Calculated properties

Within DFT-PBE, Zn₄HgSe₄Te (space group Imm2, no. 44) (-2.4% biaxial strain parallel to (001)) is found to have a maximum first-shell bond length around tellurium of 2.625 Å and a (001) out-of-plane strain of 2.787 %. CuLiO₂ (space group C2/m, no. 12) (under an applied pressure of 2.5 GPa) was studied in DFT-PBEsol, where its lowest Γ-point phonon frequency excluding acoustic modes (imaginary reported as negative) equals 176.1 1/cm. Within DFT-PBEsol, TiHfSn₂O₆ (space group I4mm, no. 107) (under an applied pressure of 12 GPa) is found to have a unit-cell parameter a of 5.492 Å, a cell parameter along the c axis of 8.089 Å, a density of 7.620 g cm⁻³, a ⟨dNN⟩ of 1.991 Å, a shortest bond length from O to its first coordination sphere of 1.798 Å and a maximum first-shell bond length around oxygen of 2.033 Å. Within SevenNet-0 (machine-learned potential), BiCdK (space group P4/nmm, no. 129) is found to have a Hill shear modulus of 6.14 GPa, a modulus of elasticity (Hill average) of 15.92 GPa, an elastic tensor component C11 of 19.96 GPa, an elastic tensor component C12 of 8.32 GPa, an elastic tensor component C13 of 10.46 GPa and an elastic tensor component C33 of 19.01 GPa.